We ran HSE06 on an H interstitial near where HfO2 meets the (110) face of GaAs (6.2 Å into the GaAs from interface 2, the lower (110) face of GaAs against HfO2, bonded to 1 As + 1 Ga at charge +1, bonded to 1 Ga at charge -1) (remark: one site in one model; its depth differs with its charge; this method missed its lab check) and found that its +1/-1 CTL relative to the GaAs VBM is 0.80 eV, its distance below the GaAs CBM of the Fermi level at which charge states +1 and -1 have equal formation energy is 0.45 eV, its +1/-1 CTL referenced to the VBM of amorphous HfO2 is 3.98 eV and its trap level (+1/-1) below E_C of a-HfO2 is 1.57 eV. When V_As near the Al0.25Ga0.75As/GaAs(001) interface, with the Al0.25Ga0.75As pseudomorphic (2.1 angstroms inside the Al0.25Ga0.75As from interface 1, at a site with 1 Al and 3 Ga bonds) is calculated with HSE06 (remark: one site in one model; not converged with the cell's size; this method missed its lab check), the +1/-1 CTL relative to the GaAs VBM is 0.65 eV, the distance below the GaAs CBM of the Fermi level at which charge states +1 and -1 have equal formation energy is 0.60 eV, the +1/-1 CTL relative to the Al0.25Ga0.75As VBM is 0.79 eV, the distance below the Al0.25Ga0.75As CBM of the Fermi level at which charge states +1 and -1 have equal formation energy is 0.78 eV, the -1/-3 CTL relative to the GaAs VBM is 1.11 eV and the distance below the GaAs CBM of the Fermi level at which charge states -1 and -3 have equal formation energy is 0.14 eV. We ran HISS on a near-interface oxygen vacancy in the Al2O3/As-terminated GaAs(001) stack (4.7 Å inside the amorphous Al2O3 layer from interface 1, the top As-terminated (001) GaAs face, 2 Al neighbours bonded) (remark: one site in one model; one charge is only metastable; the same calculation in HSE06 missed its lab check) and found that its +1/0 CTL relative to the GaAs VBM is -0.78 eV.